Calculated properties

Formula  Symmetry  Theory  Near-Fermi-level density of states (DOS, window half-width ≈ 0.2 eV) [states/eV per atom]
Nb-Mo-Cu compound Nb₃Mo₂Cu  P4/mmm, tetragonal  r2SCAN-L  0.903